Relaxed structures from a DFT study of an Al vacancy near the interface of pseudomorphic Al0.5Ga0.5N on GaN(0001)

They can include metastable forms and reference structures, such as a clean host or a free molecule. Learned potentials proposed many of the starting structures, and made any amorphous part.

A periodic cell (Al79Ga240N320, charge +3), relaxed in HSE06:
639
Lattice="12.7344 11.0283 0 -12.7344 11.0283 0 0 0 25.6158" pbc="T T T"
N 0.003 1.839 0.726
N -4.777 4.594 0.681
N -1.589 4.596 0.726
N 1.593 4.593 0.682
N 4.78 4.596 0.729
N 6.366 7.35 0.682
N -6.369 7.352 0.684
N -3.181 7.354 0.728
N -0.001 7.351 0.683
N 3.188 7.353 0.727
N -11.14 10.111 0.728
N -7.96 10.111 0.685
N -4.773 10.113 0.73
N -1.594 10.11 0.685
N 1.594 10.111 0.729
N 4.774 10.108 0.681
N 7.961 10.11 0.726
N 11.141 10.108 0.682
N -9.55 12.866 0.684
N -6.364 12.87 0.731
N -3.187 12.867 0.685
N 0.001 12.868 0.729
N 3.181 12.866 0.683
N 6.369 12.868 0.725
N 9.549 12.865 0.68
N -4.778 15.622 0.686
N -1.592 15.624 0.73
N 1.588 15.623 0.684
N 4.777 15.625 0.727
N -3.183 18.381 0.727
N -0.003 18.379 0.683
N 3.185 18.382 0.729
Ga -3.189 3.673 1.333
Ga 0.005 3.679 1.347
Ga 3.18 3.674 1.337
Ga -4.781 6.43 1.335
Ga -1.587 6.436 1.348
Ga 1.587 6.431 1.334
Ga -9.546 9.193 1.35
Ga -6.372 9.187 1.336
Ga -3.178 9.193 1.35
Ga -0.005 9.188 1.336
Ga 3.189 9.194 1.347
Ga 6.362 9.189 1.333
Ga 9.556 9.195 1.348
Ga -7.963 11.945 1.339
Ga -1.596 11.945 1.338
Ga 4.77 11.946 1.334
Ga 11.137 11.945 1.334
Ga -11.138 11.95 1.348
Ga 7.964 11.952 1.347
Ga -3.188 14.702 1.341
Ga 3.178 14.702 1.336
Ga 6.372 14.708 1.348
Ga -4.78 17.459 1.339
Ga 1.586 17.459 1.337
Ga 4.78 17.464 1.35
Ga -0.005 20.216 1.336
Ga 4.781 6.437 1.351
Ga -4.77 11.951 1.354
Ga 1.597 11.951 1.35
Ga -6.361 14.708 1.356
Ga 0.005 14.708 1.351
Ga -1.586 17.465 1.35
N -3.188 3.676 3.293
N -0.001 3.678 3.302
N 3.181 3.677 3.301
N -4.78 6.433 3.296
N -1.593 6.435 3.303
N 1.587 6.434 3.295
N 4.775 6.434 3.308
N -9.552 9.192 3.306
N -6.371 9.19 3.298
N -3.184 9.193 3.307
N -0.005 9.191 3.297
N 3.182 9.194 3.303
N 6.362 9.191 3.293
N 9.55 9.192 3.303
N -11.143 11.949 3.304
N -7.961 11.948 3.304
N -1.597 11.949 3.3
N 4.77 11.949 3.295
N 11.138 11.947 3.294
N -4.777 11.951 3.313
N 1.589 11.951 3.306
N 7.958 11.95 3.301
N -6.367 14.706 3.316
N -3.189 14.705 3.305
N -0.002 14.707 3.308
N 3.177 14.705 3.297
N 6.365 14.707 3.303
N -4.779 17.46 3.302
N -1.593 17.463 3.306
N 1.586 17.461 3.299
N 4.774 17.463 3.305
N -0.005 20.217 3.297
Ga -0.005 1.838 3.926
Ga -4.778 4.595 3.93
Ga -1.597 4.595 3.925
Ga 1.587 4.598 3.928
Ga 4.772 4.597 3.933
Ga -6.37 7.351 3.931
Ga -3.188 7.351 3.927
Ga -0.004 7.355 3.929
Ga 3.177 7.356 3.924
Ga 6.366 7.358 3.928
Ga -11.147 10.108 3.928
Ga -7.961 10.107 3.931
Ga -4.779 10.107 3.929
Ga -1.594 10.111 3.933
Ga 1.587 10.112 3.928
Ga 4.773 10.114 3.929
Ga 7.956 10.112 3.925
Ga 11.141 10.112 3.93
Ga -9.555 12.866 3.929
Ga -6.37 12.867 3.936
Ga -3.183 12.868 3.935
Ga -0.004 12.868 3.933
Ga 3.181 12.869 3.932
Ga 6.363 12.868 3.926
Ga 9.548 12.868 3.929
Ga -4.776 15.626 3.939
Ga -1.594 15.626 3.932
Ga 1.589 15.625 3.935
Ga 4.771 15.623 3.928
Ga -3.184 18.383 3.929
Ga -0.002 18.382 3.934
Ga 3.179 18.379 3.929
N -0.006 1.839 5.888
N -4.782 4.596 5.889
N -1.599 4.596 5.887
N 1.584 4.598 5.89
N 4.771 4.596 5.908
N -6.373 7.352 5.892
N -3.19 7.352 5.889
N -0.007 7.355 5.891
N 3.174 7.358 5.887
N 6.362 7.36 5.889
N -11.149 10.108 5.891
N -7.965 10.107 5.894
N -4.781 10.109 5.895
N -1.598 10.113 5.897
N 1.584 10.114 5.89
N 4.769 10.114 5.888
N 7.955 10.113 5.886
N 11.139 10.112 5.89
N -9.558 12.866 5.894
N -6.372 12.869 5.913
N -3.187 12.869 5.901
N -0.009 12.871 5.899
N 3.176 12.87 5.892
N 6.361 12.868 5.888
N 9.546 12.868 5.888
N -4.781 15.626 5.912
N -1.598 15.625 5.896
N 1.582 15.624 5.897
N 4.767 15.623 5.89
N -3.185 18.384 5.891
N -0.007 18.38 5.896
N 3.176 18.379 5.892
Ga -3.191 3.677 6.516
Ga -0.011 3.676 6.513
Ga 3.168 3.675 6.507
Ga -4.781 6.431 6.517
Ga -1.599 6.433 6.515
Ga 1.584 6.438 6.513
Ga 4.767 6.449 6.505
Ga -9.561 9.185 6.517
Ga -6.373 9.185 6.517
Ga -3.187 9.186 6.517
Ga -0.005 9.193 6.517
Ga 3.177 9.199 6.514
Ga 6.362 9.202 6.514
Ga 9.545 9.197 6.517
Ga -11.155 11.944 6.514
Ga -7.972 11.94 6.51
Ga -4.772 11.942 6.516
Ga -1.595 11.949 6.526
Ga 11.135 11.949 6.516
Ga 1.586 11.952 6.519
Ga 4.77 11.953 6.517
Ga 7.953 11.951 6.517
Ga -6.372 14.708 6.524
Ga -3.181 14.705 6.519
Ga -0.008 14.708 6.529
Ga 3.177 14.707 6.521
Ga 6.36 14.705 6.517
Ga -4.778 17.478 6.51
Ga -1.597 17.462 6.527
Ga 1.584 17.461 6.523
Ga 4.768 17.459 6.518
Ga -0.008 20.218 6.519
N -3.193 3.677 8.477
N -0.012 3.676 8.479
N 3.163 3.674 8.479
N -4.783 6.432 8.478
N -1.599 6.433 8.479
N 1.583 6.437 8.478
N 4.762 6.452 8.476
N -9.562 9.185 8.483
N -6.374 9.187 8.482
N -3.188 9.186 8.484
N -0.008 9.194 8.48
N 3.174 9.201 8.479
N 6.359 9.203 8.473
N 9.543 9.199 8.479
N -11.152 11.945 8.482
N -7.974 11.938 8.484
N -4.771 11.94 8.496
N -1.604 11.952 8.496
N 1.58 11.954 8.484
N 4.766 11.955 8.478
N 7.951 11.952 8.48
N 11.135 11.95 8.477
N -6.375 14.709 8.545
N -3.187 14.704 8.492
N -0.019 14.71 8.502
N 3.17 14.709 8.483
N 6.356 14.707 8.481
N -4.781 17.483 8.473
N -1.603 17.456 8.496
N 1.579 17.461 8.485
N 4.765 17.46 8.482
N -0.01 20.217 8.481
Ga 4.724 4.626 9.05
Ga -0.014 1.837 9.105
Ga -4.785 4.593 9.105
Ga -1.607 4.594 9.104
Ga 1.567 4.603 9.098
Ga -6.375 7.343 9.104
Ga -3.192 7.344 9.106
Ga -0.012 7.356 9.102
Ga 3.163 7.371 9.1
Ga 6.361 7.375 9.101
Ga -11.156 10.104 9.107
Ga -7.971 10.091 9.101
Ga -4.78 10.089 9.105
Ga -1.597 10.108 9.106
Ga 1.58 10.118 9.106
Ga 4.769 10.122 9.104
Ga 7.951 10.117 9.111
Ga 11.136 10.115 9.107
Ga -6.376 12.824 9.058
Ga -9.569 12.862 9.097
Ga -3.184 12.873 9.121
Ga -0.007 12.87 9.117
Ga 3.176 12.872 9.108
Ga 6.358 12.87 9.109
Ga 9.543 12.869 9.105
Ga -1.603 15.626 9.138
Ga 1.582 15.626 9.115
Ga 4.764 15.621 9.11
Ga -4.744 15.667 9.068
Ga -3.186 18.399 9.117
Ga -0.009 18.382 9.113
Ga 3.172 18.372 9.109
N -0.006 1.839 11.07
N -4.784 4.595 11.066
N -1.604 4.593 11.069
N 1.582 4.601 11.066
N 4.741 4.613 11.081
N -6.375 7.346 11.068
N -3.194 7.344 11.071
N -0.009 7.355 11.066
N 3.164 7.363 11.07
N 6.349 7.372 11.05
N -11.153 10.106 11.073
N -7.965 10.103 11.07
N -4.786 10.097 11.077
N -1.601 10.113 11.072
N 1.575 10.117 11.072
N 4.765 10.124 11.064
N 7.949 10.114 11.074
N 11.141 10.118 11.066
N -9.555 12.868 11.071
N -6.376 12.851 11.095
N -3.2 12.886 11.113
N -0.018 12.871 11.085
N 3.171 12.873 11.069
N 6.356 12.869 11.072
N 9.547 12.87 11.066
N -1.649 15.611 11.136
N 1.566 15.623 11.08
N 4.758 15.62 11.075
N -4.782 15.662 11.081
N -3.19 18.391 11.067
N -0.013 18.378 11.077
N 3.168 18.372 11.075
Ga -6.375 14.722 11.252
Ga -3.198 3.674 11.705
Ga -0.018 3.675 11.686
Ga 3.148 3.669 11.677
Ga -4.786 6.423 11.705
Ga -1.598 6.429 11.692
Ga 1.576 6.441 11.697
Ga 4.77 6.479 11.666
Ga -9.568 9.177 11.688
Ga -6.379 9.17 11.7
Ga -3.181 9.174 11.688
Ga -0.006 9.189 11.702
Ga 3.175 9.213 11.683
Ga 6.354 9.21 11.71
Ga 9.547 9.204 11.702
Ga -11.16 11.941 11.693
Ga -7.989 11.927 11.68
Ga -4.766 11.92 11.681
Ga -1.592 11.941 11.706
Ga 1.586 11.956 11.697
Ga 4.764 11.959 11.706
Ga 7.953 11.956 11.696
Ga 11.131 11.95 11.705
Ga -3.254 14.716 11.742
Ga -0.021 14.707 11.711
Ga 3.166 14.706 11.709
Ga 6.357 14.706 11.696
Ga -1.612 17.476 11.708
Ga 1.574 17.459 11.712
Ga 4.765 17.455 11.696
Ga -0.016 20.218 11.706
Ga -4.792 17.522 11.774
N 0.02 3.69 13.645
N 4.797 6.494 13.635
N -9.541 9.191 13.647
N -3.137 9.182 13.65
N 3.201 9.238 13.646
N -4.817 17.65 13.642
N -3.22 3.662 13.675
N 3.144 3.655 13.664
N -4.809 6.411 13.677
N -1.557 6.441 13.651
N 1.565 6.416 13.675
N -6.406 9.157 13.678
N -0.025 9.165 13.674
N 6.302 9.228 13.68
N 9.601 9.259 13.656
N -8 11.91 13.666
N -4.728 11.906 13.652
N -1.616 11.912 13.681
N 11.119 11.948 13.675
N -11.106 11.967 13.652
N 1.61 11.976 13.658
N 4.73 11.956 13.676
N 7.985 11.98 13.654
N -0.02 14.723 13.675
N 3.131 14.694 13.679
N 6.387 14.728 13.653
N 1.542 17.441 13.684
N -1.58 17.486 13.672
N 4.793 17.474 13.654
N -0.032 20.207 13.678
N -3.345 14.66 13.865
Al 6.398 7.401 14.229
Ga -3.219 18.413 14.234
Ga -0.002 1.84 14.271
Al -4.784 4.588 14.259
Ga -1.604 4.59 14.271
Al 1.531 4.603 14.254
Ga 4.458 4.812 14.349
Al -6.377 7.323 14.261
Ga -3.177 7.321 14.275
Al -0.008 7.348 14.257
Ga 3.145 7.422 14.268
Al -7.992 10.035 14.259
Ga -4.753 10.002 14.282
Ga -11.15 10.106 14.273
Al -1.578 10.077 14.262
Ga 1.581 10.127 14.274
Al 4.759 10.147 14.253
Ga 7.959 10.125 14.255
Al 11.149 10.133 14.255
Al -3.163 12.727 14.316
Al -9.566 12.853 14.269
Ga 0.004 12.868 14.289
Al 3.173 12.879 14.261
Ga 6.364 12.876 14.27
Al 9.547 12.871 14.256
Al 1.577 15.625 14.264
Ga 4.767 15.619 14.273
Ga -1.572 15.683 14.335
Al -0.008 18.392 14.264
Ga 3.171 18.361 14.275
Ga -6.353 12.468 14.372
N -4.583 14.913 14.466
N -4.656 15.105 15.708
N 1.578 4.572 16.146
N 6.328 7.356 16.147
N -7.992 10.072 16.15
N 0.042 1.861 16.228
N -4.805 4.572 16.155
N -1.555 4.606 16.228
N 4.836 4.609 16.182
N -6.399 7.322 16.155
N -0.021 7.319 16.153
N -3.149 7.352 16.231
N 3.226 7.365 16.223
N -11.105 10.126 16.23
N -4.742 10.095 16.231
N -1.611 10.057 16.156
N 1.621 10.121 16.232
N 4.728 10.107 16.154
N 7.993 10.132 16.228
N 11.136 10.114 16.155
N -9.573 12.841 16.154
N -6.342 12.813 16.218
N -3.177 12.761 16.184
N 0.034 12.876 16.243
N 3.148 12.852 16.158
N 6.396 12.884 16.23
N 9.525 12.851 16.154
N 1.568 15.605 16.159
N 4.805 15.637 16.231
N -3.121 18.43 16.225
N -0.028 18.368 16.162
N 3.212 18.39 16.232
N -1.519 15.651 16.264
Al -6.395 14.626 16.711
Ga 3.149 3.642 16.823
Ga -3.191 3.671 16.805
Al 0.005 3.677 16.802
Ga -4.782 6.415 16.807
Al -1.58 6.425 16.802
Ga 1.587 6.427 16.808
Al 4.793 6.468 16.815
Al -9.553 9.175 16.805
Ga -6.378 9.155 16.815
Al -3.163 9.163 16.81
Ga 0.006 9.163 16.811
Al 3.188 9.201 16.805
Ga 6.339 9.259 16.802
Al 9.589 9.255 16.793
Al -11.146 11.942 16.803
Ga -8.011 11.89 16.836
Al -4.732 11.888 16.84
Ga -1.546 11.88 16.833
Al 1.611 11.945 16.807
Ga 4.764 11.963 16.807
Al 7.968 11.965 16.796
Ga 11.141 11.961 16.806
Ga -3.027 14.598 16.81
Al 0.051 14.698 16.82
Ga 3.184 14.701 16.809
Al 6.375 14.707 16.799
Al -1.564 17.483 16.822
Ga 1.587 17.455 16.81
Al 4.78 17.455 16.802
Ga 0 20.22 16.809
Ga -4.768 17.82 16.87
N -6.294 14.729 18.582
N 0.049 3.697 18.689
N -1.549 6.449 18.692
N 4.82 6.447 18.684
N -9.51 9.21 18.693
N -3.142 9.204 18.696
N 3.225 9.204 18.692
N 9.593 9.215 18.686
N -11.097 11.969 18.69
N -4.733 11.954 18.702
N 1.633 11.962 18.697
N 7.999 11.969 18.689
N -3.208 14.68 18.722
N 0.043 14.718 18.703
N 6.406 14.724 18.692
N -4.798 17.446 18.726
N -1.549 17.484 18.702
N 4.813 17.479 18.693
N -3.208 3.659 18.76
N 3.175 3.657 18.753
N -4.802 6.413 18.762
N 1.571 6.411 18.757
N -6.395 9.168 18.764
N -0.023 9.164 18.764
N 6.341 9.173 18.754
N -7.981 11.928 18.765
N -1.61 11.917 18.774
N 4.748 11.929 18.762
N 11.12 11.934 18.761
N 3.156 14.685 18.764
N 1.565 17.442 18.764
N -0.024 20.203 18.763
Ga 0.015 1.845 19.341
Al -4.776 4.589 19.336
Ga -1.577 4.597 19.338
Al 1.592 4.593 19.34
Ga 4.806 4.598 19.321
Al -6.369 7.339 19.34
Ga -3.169 7.345 19.342
Al -0.001 7.343 19.34
Ga 3.19 7.359 19.343
Al 6.348 7.362 19.347
Ga -11.127 10.114 19.343
Al -7.959 10.093 19.348
Al -1.588 10.091 19.349
Ga 1.605 10.111 19.343
Al 4.77 10.112 19.34
Ga 7.975 10.125 19.339
Al 11.149 10.115 19.339
Al -3.176 12.845 19.343
Al -9.554 12.857 19.346
Ga -6.344 12.867 19.328
Al 3.184 12.863 19.341
Ga 6.381 12.874 19.338
Al 9.55 12.866 19.335
Al -4.765 15.614 19.306
Ga -1.561 15.633 19.345
Al 1.598 15.62 19.345
Ga 4.79 15.626 19.34
Al 0.011 18.383 19.344
Ga 3.2 18.381 19.342
Ga -4.76 10.09 19.353
Ga 0.024 12.864 19.352
Ga -3.137 18.405 19.357
N -4.805 4.574 21.225
N 1.57 4.572 21.223
N -6.398 7.332 21.227
N -0.027 7.328 21.226
N 6.341 7.329 21.219
N -7.987 10.091 21.23
N -1.622 10.085 21.232
N 4.746 10.086 21.224
N 11.112 10.089 21.224
N -9.578 12.847 21.225
N -3.213 12.849 21.221
N 3.152 12.845 21.228
N 9.521 12.845 21.224
N -4.805 15.603 21.188
N 1.56 15.603 21.23
N -0.03 18.361 21.229
N 0.038 1.855 21.294
N -1.553 4.611 21.293
N 4.825 4.607 21.269
N -3.148 7.367 21.296
N 3.223 7.365 21.292
N -11.106 10.128 21.296
N -4.74 10.125 21.299
N 1.628 10.123 21.297
N 7.994 10.126 21.291
N -6.329 12.893 21.274
N 0.035 12.881 21.301
N 6.402 12.883 21.293
N -1.561 15.639 21.291
N 4.809 15.64 21.296
N -3.151 18.397 21.294
N 3.219 18.399 21.296
Ga -3.189 3.67 21.868
Al 0.012 3.678 21.87
Ga 3.183 3.67 21.868
Ga -4.781 6.424 21.871
Al -1.581 6.433 21.871
Ga 1.587 6.425 21.872
Al 4.788 6.433 21.867
Al -9.541 9.193 21.874
Ga -6.373 9.179 21.877
Al -3.172 9.188 21.876
Ga -0.003 9.18 21.874
Al 3.195 9.192 21.872
Ga 6.362 9.189 21.871
Al 9.561 9.199 21.873
Ga -7.962 11.942 21.87
Al -4.764 11.949 21.868
Ga -1.594 11.937 21.875
Al 1.605 11.948 21.875
Ga 4.77 11.943 21.87
Ga 11.137 11.944 21.869
Al -11.133 11.95 21.873
Al 7.969 11.953 21.869
Al -6.35 14.709 21.867
Ga -3.189 14.698 21.869
Al 0.012 14.705 21.874
Ga 3.179 14.697 21.872
Al 6.377 14.707 21.869
Ga -4.78 17.452 21.869
Al -1.578 17.464 21.874
Ga 1.588 17.456 21.874
Al 4.785 17.463 21.872
Ga -0.005 20.215 21.872
N -3.214 3.657 23.822
N 0.041 3.697 23.76
N 3.159 3.658 23.819
N -4.807 6.414 23.824
N 1.563 6.413 23.823
N 4.816 6.449 23.755
N -1.553 6.453 23.761
N -9.512 9.212 23.764
N -6.398 9.171 23.827
N -3.146 9.21 23.765
N -0.031 9.17 23.826
N 3.222 9.208 23.761
N 6.337 9.168 23.821
N 9.589 9.209 23.761
N -7.985 11.931 23.821
N -1.625 11.928 23.825
N 4.744 11.927 23.823
N 11.113 11.928 23.822
N -11.101 11.969 23.762
N -4.739 11.97 23.758
N 1.629 11.966 23.764
N 7.997 11.966 23.759
N -6.325 14.726 23.754
N -3.218 14.686 23.819
N 0.035 14.725 23.763
N 3.151 14.684 23.825
N 6.405 14.724 23.761
N -4.806 17.438 23.817
N 1.561 17.443 23.826
N -1.555 17.481 23.762
N 4.813 17.482 23.763
N -0.03 20.2 23.824
Ga 0.009 1.842 24.393
Al -4.777 4.592 24.401
Ga -1.583 4.598 24.392
Al 1.593 4.593 24.401
Ga 4.787 4.598 24.397
Al -6.369 7.348 24.404
Al -0.001 7.349 24.403
Al 6.366 7.349 24.402
Ga -3.176 7.353 24.395
Ga 3.193 7.354 24.394
Ga -11.134 10.113 24.395
Al -7.96 10.108 24.404
Ga -4.767 10.113 24.396
Al -1.593 10.106 24.404
Ga 1.6 10.112 24.396
Al 4.774 10.107 24.401
Ga 7.967 10.114 24.394
Al 11.142 10.108 24.402
Al -9.55 12.865 24.403
Ga -6.357 12.871 24.397
Al -3.186 12.864 24.404
Ga 0.008 12.869 24.396
Al 3.182 12.864 24.403
Ga 6.375 12.87 24.392
Al 9.55 12.865 24.4
Al -4.776 15.621 24.407
Ga -1.584 15.626 24.397
Al 1.591 15.621 24.404
Ga 4.783 15.626 24.394
Ga -3.175 18.384 24.395
Al 0 18.379 24.403
Ga 3.192 18.383 24.396
